At the r2SCAN+U level, the Mn₃Ag₄O₈(101̄1) surface [R32, no. 155] (remark: may be polar) shows a γ_surf of 0.9 J/m^2.
According to r2SCAN, the (10-13) surface of V4GaAlN2 [P-6m2] has a γ_surf of 2.1 J/m^2.
According to r2SCAN, the Ti₂HfO₆(010) surface [Pbcn, no. 60] has a γ_surf of 1.2 J/m^2.
According to r2SCAN+rVV10, the TaLiTeO₆(022̄1) surface [R3, no. 146] has a γ_surf of 1.6 J/m^2.
At the r2SCAN level, the Nb₂CAs MAX phase(101̄1) surface [P6₃/mmc, no. 194] shows a γ_surf of 2.0 J/m^2.
According to r2SCAN, the wurtzite BeO(101̄0) surface [P6₃mc, no. 186] has a γ_surf of 1.6 J/m^2.
According to r2SCAN, the (20-23) surface of Nb2Cu3Ga [P63/mmc] has a γ_surf of 2.2 J/m^2.
According to r2SCAN+rVV10, the (101) surface of MnNbSe5 [P21/m] has a γ_surf of 0.3 J/m^2.
According to r2SCAN, the Y₄SiN₃(101̄2) surface [P6₃/mmc, no. 194] has a γ_surf of 1.6 J/m^2.
At the r2SCAN level, the (10-10) surface of Hf6ON2 [P-31m] shows a γ_surf of 2.0 J/m^2.
According to r2SCAN, the ZnNi₂Tb₂(001) surface [Immm, no. 71] (no spin) has a γ_surf of 1.3 J/m^2.
According to r2SCAN+rVV10, the La₂Ba₂Se₅(010) surface [Cmce, no. 64] has a γ_surf of 0.7 J/m^2.
According to r2SCAN, the (001) surface of AgHg2AlS4 [I-42m] has a γ_surf of 0.2 J/m^2.
At the PBEsol level, the (111) surface of Fe5AlSi4 [P4/mmm] (no spin) shows a γ_surf of 2.5 J/m^2.
According to r2SCAN+rVV10, the skutterudite Ir₂Sn₃Se₃(0001) surface has a γ_surf of 1.2 J/m^2.
At the r2SCAN level, the Co₃Fe₂Th(221) surface [Cmmm, no. 65] shows a γ_surf of 2.0 J/m^2.
According to r2SCAN+U+rVV10, the V₄Zn₂O₉(112) surface [P1̄, no. 2] has a γ_surf of 1.4 J/m^2.
According to r2SCAN, the SnRu(221) surface [Pm3̄m, no. 221] has a γ_surf of 1.3 J/m^2.
At the r2SCAN level, the Ru₃Nb₂Ge₂(011̄8) surface [R3m, no. 160] (remark: may be polar) shows a γ_surf of 2.2 J/m^2.
At the r2SCAN level, the AlRu₄Ge₃(104) surface [P4/mmm, no. 123] shows a γ_surf of 1.7 J/m^2.
At the r2SCAN level, the Al₂Pd₁₃(001) surface [C2/m, no. 12] shows a γ_surf of 1.4 J/m^2.
According to r2SCAN, the chalcopyrite ZnSiSb₂(110) surface has a γ_surf of 0.6 J/m^2.
At the r2SCAN level, the (310) surface of NdCrO4 [I41/amd] shows a γ_surf of 0.7 J/m^2.
According to r2SCAN, the PbGeO₃(101̄1) surface [R3̄, no. 148] has a γ_surf of 0.3 J/m^2.